Within DFT (r2SCAN), Re on W's site in amorphous Ru46W28N26 (mean over sites) (remark: not checked against measurements; a learned potential made the glass; only 2 sites gave a value; sites were chosen for an easy hop of the host's atom) is found to have a binding energy to a neighbouring W vacancy (positive if they attract) of 0.21 eV, a barrier to hop into a neighbouring W vacancy of 1.41 eV and an activation energy of the vacancy hop relative to W's own (barrier difference less binding) of -0.11 eV.